First-principles data

Compound	Symmetry	Case	Theory	Remark	Result
a 5-atom Re cluster on bare monoclinic HfO2(-111)	-	lowest heaped or upright form	r2SCAN+rVV10	-	shortest Re-Re distance within the cluster 2.24 Å; shortest distance to a surface O atom 1.94 Å; net Bader charge on the cluster 0.53 e; net Hirshfeld spin moment on the cluster 0.7 μB; adhesion energy against the free cluster frozen in this shape (positive if bound) 9.21 eV
gaseous Ga(OAc)3	-	name: tris(acetato)gallium	binary-encounter-Bethe (BEB) theory on G0W0 levels//ωB97X-D3(BJ)	this method missed its lab check	peak total electron-impact ionization cross section 25.8 Å²
zinc blende SiGe	-	Hg_Si, an ordered alloy, charge 0, spin 1, about C3v symmetry, nucleus: Ge with 4 Si at 2.40 to 2.41 Å, 3.83 Å from the atom with the most spin, mean of 6 alike	r2SCAN on HSE06 geometries	the ground state is unsure	net spin on the atom (in its Voronoi cell) 0.032 electrons
AlN in the flat-layer P6_3/mmc-type hexagonal structure (planarity imposed), with Ca on 8.33% and Sn on 8.33% of cation sites	-	stress-free, Al40Ca4Sn4N48 SQS supercell, one configuration	r2SCAN meta-GGA	the same calculation in HSE06 missed its lab check	calculated band gap (counting any defect levels) 2.42 eV
a-InGaZnO4 (low density, 4.75 g/cc)	-	O atom (bonded to 2 In, 1 Ga and 1 Zn; 2.57 Å from the defect) at an O vacancy (charge +2; the missing O was bonded to 3 In and 1 Ga; nearest metals In at 2.0 Å, In at 2.2 Å, Ga at 2.4 Å, In at 2.8 Å and Zn at 3.6 Å)	r2SCAN meta-GGA	such values missed their lab check; a learned potential made the glass; includes a lasting rearrangement of the glass; the sign means little, as η is near 1	quadrupole coupling C_Q of ¹⁷O 1.93 MHz; field-gradient asymmetry η 0.93
Y_i in amorphous Si2N2O	-	average of the lowest-energy sites of the cells	r2SCAN+rVV10 on r2SCAN geometries	not checked against measurements; a learned potential made the glass; the guest binds to a flaw of the glass in some cells; a charge between them is left out, as it didn't stay on the guest	transition level above valence band (+3/+1) 0.46 eV
theta-aluminum oxide	-	interstitial N diffusion, path: the lowest for long-range travel along one line, charge -1	HSE06 hybrid DFT	not checked against measurements	migration barrier 1.15 eV; migration volume (positive if pressure raises the barrier) -1.5 Å³; slope of the migration barrier with tensile biaxial strain in the (001) plane 72 meV/%; slope of the migration barrier with tensile strain under uniaxial stress along [100] 53 meV/%
clean (10-10)-oriented AlN surface	-	F atom (bonded to C; F-C 1.34 Å; one of 6 alike) of intact adsorbed octafluorocyclobutane, adsorbate coverage of 1.08 per nm²	r2SCAN ΔSCF on r2SCAN+rVV10 geometries	not checked against measurements	initial-state part of the F 1s shift (relative to F bonded to C in gaseous C4F8) 0.50 eV
m-zirconium dioxide	-	Nb_Zr, optimal growth conditions for doping, Nb at -0.77 eV and Zr at -3.63 eV on a chemical-potential scale where the pure elements are 0	r2SCAN with HSE06 band edges	not checked against measurements	formation energy with Fermi level at valence band top (charge -3) 15.73 eV
amorphous gallium-zinc oxide (1:2 Ga:Zn)	-	O atom (bonded to 1 Ga and 2 Zn; 3.10 Å from the defect) at interstitial H (charge -1; as H on metal; nearest metals Zn at 1.6 Å, Zn at 1.7 Å, Ga at 2.5 Å, Zn at 2.9 Å and Zn at 2.9 Å)	HSE06 on r2SCAN geometries	such values missed their lab check; a learned potential made the glass; usually not the lowest form at this charge; includes a lasting rearrangement of the glass	quadrupole coupling C_Q of ¹⁷O 5.49 MHz
diamond cubic silicon	-	Te_Si-Au_Si complex, q = 0, S = 1/2, approximate Cs symmetry	r2SCAN on HSE06 geometries	-	net spin on all the Au atoms 0.18 electrons; net spin on all the Si atoms 0.81 electrons; net spin on all the Te atoms 0.01 electrons
ligand-exchange pathway from Ni(CH3)Cl + Al(CH3)3 to Ni(CH3)2 + Al(CH3)2Cl in the gas phase	-	-	transition-state theory with Eckart tunneling on PBE0-D3(BJ)//ωB97X-D3(BJ)	not checked against measurements; overstated, as the saddle lies below the reactants	log10 of the rate constant in cm³ molecule⁻¹ s⁻¹ (100 °C, high-pressure limit) -10.2; log10 of the rate constant in cm³ molecule⁻¹ s⁻¹ (200 °C, high-pressure limit) -11.0; log10 of the rate constant in cm³ molecule⁻¹ s⁻¹ (300 °C, high-pressure limit) -11.5; log10 of the rate constant in cm³ molecule⁻¹ s⁻¹ (400 °C, high-pressure limit) -11.9
amorphous indium-gallium oxide (1:2 In:Ga)	-	O atom (bonded to 1 In and 3 Ga at 1.88 to 2.53 Å), defect-free quenched configuration #8	r2SCAN with semicore states	such values missed their lab check; a learned potential made the glass	quadrupole coupling C_Q of ¹⁷O 3.49 MHz
amorphous indium-zinc oxide (2:1 In:Zn)	-	O atom (neighbours Zn at 1.88 Å (which has 5 O), Zn at 1.90 Å (4 O), In at 2.05 Å (5 O)), quenched structure 8, no defects, broadening of 1 eV, energy axis shifted so the ZnO peak matches experiment	r2SCAN with a full core hole	such values missed their lab check; a learned potential made the glass	peak energy of the O K-edge absorption (5th of 5 peaks) 546.4 eV
SiO2 on Si3N4	-	N atom (bonded to 3 Si at 1.70 to 1.82 Å; 2.8 Å from the defect's centre; 1.6 Å into the amorphous Si3N4 from the interface) at an N dangling bond (backed by two Si) with Se in place of the N (charge +1; spin moment 1 μB; 4.2 Å into the amorphous Si3N4 from the interface) in a stack	HSE06 ΔSCF	atoms' shifts narrowly missed their lab check; one small model of the interface; the mean of any spin-split line	core-level N 1s binding-energy shift (relative to the mean line inside the amorphous Si3N4 without the defect) 0.45 eV
C	Fd-3m	Na on C's site, net spin 0 μB at charge +1 and 1 μB at charge 0, in a metastable form at charge 0	HSE06 hybrid DFT	the spin is unsure; may be a broken-symmetry spin state	mass-weighted displacement ΔQ between the charge states (+1/0) 1.10 amu^½ Å; largest displacement of an atom between the charge states (+1/0) 0.19 Å